First-principles data

ωB97M-V/SMD//B3LYP-D4 with no outer waters run on [Cr(C6H5N3)(H2O)5]³⁺(aq), octahedral, quartet, ligand bound by 1 ring N, protonated at ring N; ligand, in any protonation state: benzotriazole finished: ε_HOMO = -9.521 eV, LUMO energy (may be a diffuse state) = -0.645 eV, solvation energy from a continuum solvent model = -1741.0 kJ mol⁻¹, dipole moment about the center of mass = 17.52 D
ωB97M-V/SMD//B3LYP-D4 with no outer waters run on aqueous [Cu(C4H2O4)(H2O)3] complex, square pyramidal, doublet, ligand bound by 2 carboxyl O; ligand, in any protonation state: maleate finished: ε_HOMO = -9.866 eV, LUMO energy (may be a diffuse state) = -0.609 eV, solvation energy from a continuum solvent model = -242.0 kJ mol⁻¹, dipole moment μ = 21.29 D
ωB97M-V/SMD//B3LYP-D4 with no outer waters run on [Mn(H2O)6]2+ in water, octahedral, sextet finished: ε_HOMO = -10.016 eV, LUMO energy (may be a diffuse state) = 0.285 eV, solvation energy from a continuum solvent model = -900.8 kJ mol⁻¹, dipole moment about the center of mass = 3.40 D
ωB97M-V/SMD//B3LYP-D4 with no outer waters run on [CoCl4(OH)]²⁻ dianion in the aqueous phase, trigonal bipyramidal, quintet finished: ε_HOMO = -9.139 eV, LUMO energy (may be a diffuse state) = -1.361 eV, solvation energy from a continuum solvent model = -714.5 kJ mol⁻¹, dipole moment about the center of mass = 1.24 D
ωB97M-V/SMD//B3LYP-D4 with no outer waters run on [CdCl3(OH)]²⁻ dianion in the aqueous phase, tetrahedral, singlet finished: ε_HOMO = -9.489 eV, LUMO energy (may be a diffuse state) = 0.887 eV, solvation energy from a continuum solvent model = -733.9 kJ mol⁻¹, dipole moment about the center of mass = 1.79 D
ωB97M-V/SMD//B3LYP-D4 with no outer waters run on [Mn(NH3)4(H2O)2]2+ in water, octahedral, sextet finished: ε_HOMO = -8.680 eV, LUMO energy (may be a diffuse state) = 0.507 eV, solvation energy from a continuum solvent model = -800.7 kJ mol⁻¹, dipole moment about the center of mass = 2.85 D
ωB97M-V/SMD//B3LYP-D4 with no outer waters run on aqueous [Ca(C3H2O4)(H2O)7], square antiprismatic, singlet, ligand bound by 1 carboxyl O; ligand, in any protonation state: malonate finished: ε_HOMO = -9.708 eV, LUMO energy (may be a diffuse state) = 0.494 eV, solvation energy from a continuum solvent model = -275.4 kJ mol⁻¹, dipole moment μ = 22.48 D
ωB97M-V/SMD//B3LYP-D4 with no outer waters run on [Cu(H2O)6]³⁺(aq), octahedral, triplet finished: ε_HOMO = -12.891 eV, LUMO energy (may be a diffuse state) = -4.329 eV, solvation energy from a continuum solvent model = -2026.1 kJ mol⁻¹, dipole moment about the center of mass = 0.04 D
ωB97M-V/SMD//B3LYP-D4 with no outer waters run on aqueous [Sn(HPO4)(H2O)3] complex, distorted seesaw, singlet, ligand bound by 1 phosphoryl O, protonated at phosphoryl O; ligand, in any protonation state: phosphate finished: ε_HOMO = -9.964 eV, LUMO energy (may be a diffuse state) = 0.666 eV, solvation energy from a continuum solvent model = -186.8 kJ mol⁻¹, dipole moment μ = 15.02 D
ωB97M-V/SMD//B3LYP-D4 with no outer waters run on [Ga(C6H5O3)(H2O)4]2+ in water, octahedral, singlet, ligand bound by 1 carbonyl O and 1 phenolic O; ligand, in any protonation state: maltolate finished: ε_HOMO = -8.877 eV, LUMO energy (may be a diffuse state) = 0.186 eV, solvation energy from a continuum solvent model = -889.2 kJ mol⁻¹, dipole moment about the center of mass = 16.59 D
ωB97M-V/SMD//B3LYP-D4 with no outer waters run on Ni(C3H6NO3)(H2O)4⁺ (aq), octahedral, triplet, ligand bound by 1 amine N and 1 carboxyl O, protonated at alcohol O; ligand, in any protonation state: L-serinate finished: ε_HOMO = -9.682 eV, LUMO energy (may be a diffuse state) = 0.540 eV, solvation energy from a continuum solvent model = -401.0 kJ mol⁻¹, dipole moment about the center of mass = 16.92 D
ωB97M-V/SMD//B3LYP-D4 with no outer waters run on C2H4N3⁺(aq), singlet, protonated at ring N ×2; ligand, in any protonation state: 1,2,3-triazole finished: ε_HOMO = -11.040 eV, LUMO energy (may be a diffuse state) = 0.611 eV, solvation energy from a continuum solvent model = -280.1 kJ mol⁻¹, dipole moment about the center of mass = 1.94 D
ωB97M-V/SMD//B3LYP-D4 with no outer waters run on aqueous [BOF(OH)2]²⁻, tetrahedral, singlet finished: ε_HOMO = -8.390 eV, LUMO energy (may be a diffuse state) = 0.937 eV, solvation energy from a continuum solvent model = -1059.9 kJ mol⁻¹, dipole moment about the center of mass = 2.94 D
ωB97M-V/SMD//B3LYP-D4 with no outer waters run on aqueous [Cr(OH)3(H2O)3], octahedral, quartet finished: ε_HOMO = -9.381 eV, LUMO energy (may be a diffuse state) = 0.601 eV, solvation energy from a continuum solvent model = -182.4 kJ mol⁻¹, dipole moment μ = 8.98 D
ωB97M-V/SMD//B3LYP-D4 with no outer waters run on [In(C7H6N2)(OH)(H2O)4]2+ in water, octahedral, singlet, ligand bound by 1 ring N, protonated at ring N; ligand, in any protonation state: benzimidazole finished: ε_HOMO = -9.203 eV, LUMO energy (may be a diffuse state) = 0.112 eV, solvation energy from a continuum solvent model = -855.9 kJ mol⁻¹, dipole moment about the center of mass = 8.59 D
ωB97M-V/SMD//B3LYP-D4 with no outer waters run on [Hf(C3H2O4)(OH)3(H2O)]⁻(aq), distorted octahedral, singlet, ligand bound by 2 carboxyl O; ligand, in any protonation state: malonate finished: ε_HOMO = -9.946 eV, LUMO energy (may be a diffuse state) = 0.718 eV, solvation energy from a continuum solvent model = -344.4 kJ mol⁻¹, dipole moment about the center of mass = 12.82 D